Task: estimate the r2SCAN result for K2IrBrF5 (space group Cmcm) (remark: the magnetic order is undecided).
Answer: largest site-resolved magnetic moment 0.30 Bohr magnetons, magnetization 0.00 T, Fermi-level spin polarization magnitude 0.0 % and lowest energy among non-FM spin configurations, referenced to FM -1 meV per magnetic atom